Task: estimate the ωB97M-V/C-PCM//B3LYP-D4 result for Si-Br bond scission by NH₃ in the halogen-etched Si model cluster Si(SiH₃)₃-Br in water (associative pathway, 3 additional explicit waters, etchant concentration 1 mol/L) (remark: this method missed its lab check).
Answer: Gibbs energy of the reactant complex relative to the separated reactants (25 °C) 28.4 kJ/mol, Gibbs energy of the first transition state relative to the separated reactants (Si-N forms, 25 °C) 46.6 kJ/mol, Gibbs energy of the intermediate relative to the separated reactants (adduct, 25 °C) -10.0 kJ/mol and Gibbs energy of the product complex relative to the separated reactants (25 °C) -3.4 kJ/mol

Task: estimate the ωB97M-V/SMD//B3LYP-D4 result for the oxidation of the Si-Si bond in the silicon cluster model Si(OH)₃-SiH₃ by H₂O₂ in aqueous solution (reactants plus 6 explicit H2O, etchant conc. 1 M, multistep oxidative route) (remark: this method missed its lab check).
Answer: Gibbs energy of the reactant complex relative to the separated reactants (25 °C) 14.5 kJ/mol, Gibbs energy of the intermediate relative to the separated reactants (adduct, 25 °C) 68.2 kJ/mol, Gibbs energy of the second transition state relative to the separated reactants (Si-O forms, Si-Si breaks, O-O breaks and 2 H transfers, 25 °C) 94.5 kJ/mol and Gibbs energy of the product complex relative to the separated reactants (25 °C) -537.9 kJ/mol

Task: estimate the ωB97M-V/C-PCM//B3LYP-D4 result for the aqueous cleavage of the Si-C bond of SiF3-CH3 (a cluster model of a low-k organosilicate) by acid hydrolysis with H3O⁺ (no further explicit waters, etchant at 1 mol/L, direct path with no adduct) (remark: this method missed its lab check; with so few waters the separated reactants lie too high, so the etchant seems too reactive).
Answer: Gibbs energy of the reactant complex relative to the separated reactants (25 °C) 24.6 kJ/mol, Gibbs energy of the transition state relative to the separated reactants (Si-O forms, Si-C breaks and H transfer, 25 °C) 178.9 kJ/mol and Gibbs energy of the product complex relative to the separated reactants (25 °C) 33.3 kJ/mol

Q: What does r2SCAN-D4/SMD//B3LYP-D4 give for the aqueous Ge–O cleavage reaction between NH₂OH (reacting at its O site) and Ge(OH)₃-OGe(OH)₃ (a molecular model of GeO₂) (associative pathway, 3 additional explicit waters, etchant concentration 1 mol/L) (remark: this method missed its lab check)?
A: The Gibbs energy of the reactant complex relative to the separated reactants (25 °C) is 1.3 kJ/mol, the Gibbs energy of the first transition state relative to the separated reactants (Ge-O forms, 25 °C) is 20.5 kJ/mol, the Gibbs energy of the first intermediate relative to the separated reactants (adduct, 25 °C) is -4.7 kJ/mol, the Gibbs energy of the second transition state relative to the separated reactants (H transfer, 25 °C) is 34.6 kJ/mol, the Gibbs energy of the second intermediate relative to the separated reactants (adduct, 25 °C) is 33.3 kJ/mol and the Gibbs energy of the third transition state relative to the separated reactants (Ge-O breaks, 25 °C) is 42.6 kJ/mol.

Q: What does ωB97M-V/SMD//B3LYP-D4 give for Hf-N cleavage by F⁻(aq) in Hf(OH)₃-NH₂ (oxidized Hf nitride surface, cluster model) (3 additional explicit H₂O, etchant at 1 mol L⁻¹, path starting with binding of the new group at the metal center) (remark: this method missed its lab check; includes the metal's uptake of water; the metal may hold too few waters)?
A: The Gibbs energy of the reactant complex relative to the separated reactants (25 °C) is -109.4 kJ/mol, the Gibbs energy of the first transition state relative to the separated reactants (Hf-F forms, 25 °C) is -80.7 kJ/mol, the Gibbs energy of the intermediate relative to the separated reactants (with the bond whole and a new group other than water on the metal, 25 °C) is -146.5 kJ/mol, the Gibbs energy of the second transition state relative to the separated reactants (Hf-N breaks, 25 °C) is -100.6 kJ/mol and the Gibbs energy of the product complex relative to the separated reactants (25 °C) is -129.6 kJ/mol.

Task: estimate the ωB97M-V/C-PCM//B3LYP-D4 result for the aqueous cleavage of the Si-O bond of Si(OH)2-O in the ring Si(OH)2O(SiH2O) (a cluster model of strained SiO2) by water (neat H₂O, associative path, 3 added explicit H₂O) (remark: this method missed its lab check).
Answer: Gibbs energy of the reactant complex relative to the separated reactants (25 °C) 7.8 kJ/mol, Gibbs energy of the first transition state relative to the separated reactants (Si-O forms, 25 °C) 19.3 kJ/mol, Gibbs energy of the first intermediate relative to the separated reactants (adduct, 25 °C) 7.8 kJ/mol, Gibbs energy of the second intermediate relative to the separated reactants (adduct, 25 °C) 27.7 kJ/mol, Gibbs energy of the third transition state relative to the separated reactants (Si-O breaks, 25 °C) 43.4 kJ/mol and Gibbs energy of the product complex relative to the separated reactants (25 °C) -88.6 kJ/mol

Task: estimate the r2SCAN-D4/SMD//B3LYP-D4 result for the attack of H₃PO₄ on Si(OH)₃-OAl(OH)₂(H₂O) (a cluster representing aluminum silicate) that breaks the Si–O bond in water (associative pathway, 3 additional explicit waters, etchant concentration 1 mol/L) (remark: this method missed its lab check; includes the metal's uptake of water; the metal may hold too few waters; forms with a further bridge, which can be much lower, were left out).
Answer: Gibbs energy of the reactant complex relative to the separated reactants (25 °C) -26.2 kJ/mol, Gibbs energy of the first transition state relative to the separated reactants (Si-O forms and 2 H transfers, 25 °C) 28.4 kJ/mol, Gibbs energy of the first intermediate relative to the separated reactants (adduct, 25 °C) 16.7 kJ/mol, Gibbs energy of the second transition state relative to the separated reactants (H transfer, 25 °C) 23.6 kJ/mol, Gibbs energy of the second intermediate relative to the separated reactants (adduct, 25 °C) 21.8 kJ/mol and Gibbs energy of the third transition state relative to the separated reactants (Si-O breaks and 2 H transfers, 25 °C) 29.3 kJ/mol

Q: What does ωB97M-V/SMD//B3LYP-D4 give for the breaking of the Si-O bond in a cluster model of SiO₂, Si(OH)₃-OSiH₃, on reaction with H₃PO₄ in the aqueous phase (associative pathway, 3 additional explicit waters, etchant concentration 1 mol/L) (remark: this method missed its lab check)?
A: The Gibbs energy of the reactant complex relative to the separated reactants (25 °C) is 27.3 kJ/mol, the Gibbs energy of the first transition state relative to the separated reactants (Si-O forms, 25 °C) is 48.9 kJ/mol, the Gibbs energy of the first intermediate relative to the separated reactants (adduct, 25 °C) is 46.4 kJ/mol, the Gibbs energy of the second intermediate relative to the separated reactants (adduct, 25 °C) is 69.3 kJ/mol and the Gibbs energy of the product complex relative to the separated reactants (25 °C) is 31.4 kJ/mol.

Task: estimate the PBE0-D3(BJ)/SMD//B3LYP-D4 result for the aqueous cleavage of the Ge-H bond of GeH(GeH3)2-H (a cluster model of germanium) by water (helped by H3PO4) (reactants plus 3 explicit H2O, etchant conc. 1 M, direct non-adduct route) (remark: this method missed its lab check; a structure keeps a stray imaginary mode).
Answer: Gibbs energy of the reactant complex relative to the separated reactants (25 °C) 19.9 kJ/mol

Task: estimate the ωB97M-V/SMD//B3LYP-D4 result for HF-mediated Si–N bond breaking with H₃O⁺ participation in the Si(NH₂)(OH)₂-NHSiH₃ cluster model of SiN_x in aqueous media (associative reaction path, 1 M etchant as a preformed complex, 3 added explicit waters) (remark: this method missed its lab check).
Answer: Gibbs energy of the reactant complex relative to the separated reactants (25 °C) -20.0 kJ/mol, Gibbs energy of the first transition state relative to the separated reactants (Si-F forms, 25 °C) -10.2 kJ/mol, Gibbs energy of the first intermediate relative to the separated reactants (adduct, 25 °C) -56.5 kJ/mol, Gibbs energy of the second transition state relative to the separated reactants (H transfer, 25 °C) -49.0 kJ/mol, Gibbs energy of the second intermediate relative to the separated reactants (adduct, 25 °C) -78.8 kJ/mol and Gibbs energy of the product complex relative to the separated reactants (25 °C) -116.1 kJ/mol

Task: estimate the PBE0-D3(BJ)/SMD//B3LYP-D4 result for the NH₃-mediated splitting of the Al–O bond in the Al(OH)₂(H₂O)-OSi(OH)₃ cluster model of aluminum silicate in aqueous media (3 additional explicit H₂O, etchant at 1 mol L⁻¹, path starting with binding of the new group at the metal center) (remark: this method missed its lab check; includes the metal's uptake of water; the metal may hold too few waters; forms with a further bridge, which can be much lower, were left out).
Answer: Gibbs energy of the reactant complex relative to the separated reactants (25 °C) -43.8 kJ/mol, Gibbs energy of the first transition state relative to the separated reactants (Al-N forms, 25 °C) 7.1 kJ/mol, Gibbs energy of the first intermediate relative to the separated reactants (with the bond whole and a new group other than water on the metal, 25 °C) -22.7 kJ/mol, Gibbs energy of the second transition state relative to the separated reactants (2 H transfers, 25 °C) 13.1 kJ/mol, Gibbs energy of the second intermediate relative to the separated reactants (with the bond whole and a new group other than water on the metal, 25 °C) 0.6 kJ/mol and Gibbs energy of the third transition state relative to the separated reactants (Al-O breaks, 25 °C) 10.6 kJ/mol

Task: estimate the LC-ωPBE-D3(BJ)/SMD//B3LYP-D4 result for F⁻ attack on a Si(GeH₃)(OH)₂-GeH₃ cluster representing SiGe with Si–Ge bond rupture in aqueous medium (associative pathway, 3 additional explicit waters, etchant concentration 1 mol/L) (remark: this method missed its lab check).
Answer: Gibbs energy of the reactant complex relative to the separated reactants (25 °C) 22.8 kJ/mol, Gibbs energy of the first transition state relative to the separated reactants (Si-F forms, 25 °C) 49.9 kJ/mol, Gibbs energy of the first intermediate relative to the separated reactants (adduct, 25 °C) 33.9 kJ/mol, Gibbs energy of the second transition state relative to the separated reactants (Si-Ge breaks, 25 °C) 47.7 kJ/mol, Gibbs energy of the second intermediate relative to the separated reactants (with the bond broken and a new group on the center, 25 °C) 32.3 kJ/mol and Gibbs energy of the third transition state relative to the separated reactants (H transfer, 25 °C) 34.3 kJ/mol

Q: What does r2SCAN-D4/SMD//B3LYP-D4 give for aqueous germanium–germanium bond oxidation in the Ge(GeH₃)F₂–GeH₃ cluster model of Ge with HO₂⁻ as the oxidant (reactants plus 3 explicit H2O, etchant conc. 1 M, multistep oxidative route) (remark: this method missed its lab check)?
A: The Gibbs energy of the reactant complex relative to the separated reactants (25 °C) is 11.5 kJ/mol, the Gibbs energy of the intermediate relative to the separated reactants (adduct, 25 °C) is -27.7 kJ/mol, the Gibbs energy of the second transition state relative to the separated reactants (Ge-O forms, Ge-Ge breaks, O-O breaks and H transfer, 25 °C) is 1.4 kJ/mol and the Gibbs energy of the product complex relative to the separated reactants (25 °C) is -411.7 kJ/mol.

Q: What does PBE0-D3(BJ)/SMD//B3LYP-D4 give for aqueous Ga-O scission with OH⁻ as the etching species (Ga(OH)₂(H₂O)-OGa(OH)₂(H₂O) cluster for Ga₂O₃) (3 additional explicit water molecules, 1 M etchant, hydrolysis) (remark: this method missed its lab check; includes the metal's uptake of water; the metal may hold too few waters; forms with a further bridge, which can be much lower, were left out)?
A: The Gibbs energy of the reactant complex relative to the separated reactants (25 °C) is -55.1 kJ/mol, the Gibbs energy of the transition state relative to the separated reactants (Ga-O breaks, 25 °C) is -24.6 kJ/mol and the Gibbs energy of the product complex relative to the separated reactants (25 °C) is -43.6 kJ/mol.

Task: estimate the ωB97M-V/C-PCM//B3LYP-D4 result for Ge–Ge bond oxidation in Ge(GeH₃)₃-GeH₃ (a germanium cluster model) by H₂O₂ in aqueous solution (one-step oxidation, [etchant] = 1 M, 3 extra explicit H2O) (remark: this method missed its lab check).
Answer: Gibbs energy of the reactant complex relative to the separated reactants (25 °C) 46.6 kJ/mol and Gibbs energy of the product complex relative to the separated reactants (25 °C) -298.8 kJ/mol

Q: What does ωB97M-V/SMD//B3LYP-D4 give for the aqueous cleavage of the Sn-O bond of Sn(OH)3-OSn(OH)3 (a cluster model of SnO2) by HF (no further explicit waters, etchant at 1 mol/L, a path on which the metal first binds the new group) (remark: this method missed its lab check; includes the metal's uptake of water; the metal may hold too few waters; forms with a further bridge, which can be much lower, were left out)?
A: The Gibbs energy of the reactant complex relative to the separated reactants (25 °C) is -0.8 kJ/mol, the Gibbs energy of the first intermediate relative to the separated reactants (with the bond whole and a new group other than water on the metal, 25 °C) is -52.9 kJ/mol, the Gibbs energy of the second transition state relative to the separated reactants (H transfer, 25 °C) is 13.5 kJ/mol, the Gibbs energy of the second intermediate relative to the separated reactants (with the bond whole and a new group other than water on the metal, 25 °C) is -48.6 kJ/mol, the Gibbs energy of the third transition state relative to the separated reactants (Sn-O breaks, 25 °C) is -2.4 kJ/mol and the Gibbs energy of the product complex relative to the separated reactants (25 °C) is -8.3 kJ/mol.

Task: estimate the r2SCAN-D4/SMD//B3LYP-D4 result for the aqueous-phase hydrolysis of the Si-O linkage by H₃O⁺ in the Si(CH₃)₂F-OSiH₃ cluster representing a low-κ organosilicate dielectric (associative pathway, 3 additional explicit waters, etchant concentration 1 mol/L) (remark: this method missed its lab check; probably too high, as the hydronium must stay beside the bond).
Answer: Gibbs energy of the reactant complex relative to the separated reactants (25 °C) 31.5 kJ/mol, Gibbs energy of the first transition state relative to the separated reactants (Si-O forms and 2 H transfers, 25 °C) 95.4 kJ/mol and Gibbs energy of the product complex relative to the separated reactants (25 °C) 48.6 kJ/mol

Task: estimate the ωB97M-V/SMD//B3LYP-D4 result for the aqueous cleavage of the Si-O bond of Si(OH)-O at a corner of the prism Si6O9, on the edge between its two triangles, whose other corners bear H (a cluster model of SiO2) by acid hydrolysis with H3O⁺ (associative pathway, 3 additional explicit waters, etchant concentration 1 mol/L) (remark: this method missed its lab check; probably too high, as the hydronium must stay beside the bond).
Answer: Gibbs energy of the reactant complex relative to the separated reactants (25 °C) 35.2 kJ/mol, Gibbs energy of the first transition state relative to the separated reactants (Si-O forms, 25 °C) 77.7 kJ/mol, Gibbs energy of the first intermediate relative to the separated reactants (adduct, 25 °C) 75.7 kJ/mol, Gibbs energy of the second transition state relative to the separated reactants (H transfer, 25 °C) 99.0 kJ/mol, Gibbs energy of the second intermediate relative to the separated reactants (adduct, 25 °C) 98.6 kJ/mol and Gibbs energy of the product complex relative to the separated reactants (25 °C) 44.6 kJ/mol

Q: What does LC-ωPBE-D3(BJ)/SMD//B3LYP-D4 give for Si cluster model Si(SiH₃)₃-H undergoing Si-H oxidation by aqueous HO₂⁻ (reactants plus 3 explicit H2O, etchant conc. 1 M, multistep oxidative route) (remark: this method missed its lab check)?
A: The Gibbs energy of the reactant complex relative to the separated reactants (25 °C) is 24.8 kJ/mol, the Gibbs energy of the first transition state relative to the separated reactants (Si-O forms, 25 °C) is 42.3 kJ/mol, the Gibbs energy of the intermediate relative to the separated reactants (adduct, 25 °C) is 33.6 kJ/mol, the Gibbs energy of the second transition state relative to the separated reactants (H-O forms, Si-H breaks, O-O breaks and H transfer, 25 °C) is 115.6 kJ/mol and the Gibbs energy of the product complex relative to the separated reactants (25 °C) is -405.8 kJ/mol.

Q: What does r2SCAN-D4/SMD//B3LYP-D4 give for Zr-N scission by HF₂⁻ at an oxidized Zr nitride surface (aqueous, cluster model Zr(OH)₃-NH₂) (3 additional explicit H₂O, etchant at 1 mol L⁻¹, path starting with binding of the new group at the metal center) (remark: this method missed its lab check; includes the metal's uptake of water; the metal may hold too few waters)?
A: The Gibbs energy of the reactant complex relative to the separated reactants (25 °C) is -93.7 kJ/mol, the Gibbs energy of the first transition state relative to the separated reactants (Zr-F forms, 25 °C) is -64.2 kJ/mol, the Gibbs energy of the first intermediate relative to the separated reactants (with the bond whole and a new group other than water on the metal, 25 °C) is -129.2 kJ/mol, the Gibbs energy of the second transition state relative to the separated reactants (Zr-F forms, 25 °C) is -102.7 kJ/mol, the Gibbs energy of the second intermediate relative to the separated reactants (with the bond whole and a new group other than water on the metal, 25 °C) is -154.7 kJ/mol and the Gibbs energy of the third transition state relative to the separated reactants (Zr-N breaks, 25 °C) is -113.0 kJ/mol.

Q: What does ωB97M-V/SMD//B3LYP-D4 give for low-k OSG Si-C scission by OH⁻(aq) with N(CH₃)₄⁺(aq) (cluster model Si(OSiH₃)₃-CH₃) (associative reaction path, 1 M etchant as a preformed complex, 3 added explicit waters) (remark: this method missed its lab check)?
A: The Gibbs energy of the reactant complex relative to the separated reactants (25 °C) is 32.6 kJ/mol, the Gibbs energy of the first transition state relative to the separated reactants (Si-O forms, 25 °C) is 52.9 kJ/mol, the Gibbs energy of the intermediate relative to the separated reactants (adduct, 25 °C) is 14.5 kJ/mol, the Gibbs energy of the second transition state relative to the separated reactants (Si-C breaks and H transfer, 25 °C) is 126.7 kJ/mol and the Gibbs energy of the product complex relative to the separated reactants (25 °C) is -110.4 kJ/mol.

Q: What does r2SCAN-D4/SMD//B3LYP-D4 give for the aqueous cleavage of the In-O bond of InF2(H2O)-OIn(OH)2(H2O) (a cluster model of In2O3) by water (3 further explicit waters, in pure water, hydrolysis) (remark: this method missed its lab check; includes the metal's uptake of water; the metal may hold too few waters; forms with a further bridge, which can be much lower, were left out)?
A: The Gibbs energy of the reactant complex relative to the separated reactants (25 °C) is -69.3 kJ/mol, the Gibbs energy of the transition state relative to the separated reactants (In-O breaks, 25 °C) is -22.1 kJ/mol and the Gibbs energy of the product complex relative to the separated reactants (25 °C) is -50.4 kJ/mol.

Q: What does PBE0-D3(BJ)/SMD//B3LYP-D4 give for the breaking of the Si-O bond in a cluster model of SiO₂, Si(OSiH₃)₂(OH)-OSiH₃, on reaction with H₃PO₄ in the aqueous phase (associative pathway, 3 additional explicit waters, etchant concentration 1 mol/L) (remark: this method missed its lab check)?
A: The Gibbs energy of the reactant complex relative to the separated reactants (25 °C) is 18.8 kJ/mol, the Gibbs energy of the intermediate relative to the separated reactants (adduct, 25 °C) is 74.2 kJ/mol, the Gibbs energy of the second transition state relative to the separated reactants (Si-O breaks, 25 °C) is 75.9 kJ/mol and the Gibbs energy of the product complex relative to the separated reactants (25 °C) is 26.6 kJ/mol.

Task: estimate the r2SCAN-D4/SMD//B3LYP-D4 result for Si-N bond breaking by H2O (H₂SO₄-assisted, aqueous, Si3N4 cluster model Si(OH)₃-NHSiH₃) (associative reaction path, 1 M etchant as a preformed complex, 3 added explicit waters) (remark: this method missed its lab check).
Answer: Gibbs energy of the reactant complex relative to the separated reactants (25 °C) 13.1 kJ/mol, Gibbs energy of the intermediate relative to the separated reactants (adduct, 25 °C) 3.0 kJ/mol, Gibbs energy of the second transition state relative to the separated reactants (Si-N breaks and H transfer, 25 °C) 19.8 kJ/mol and Gibbs energy of the product complex relative to the separated reactants (25 °C) -42.5 kJ/mol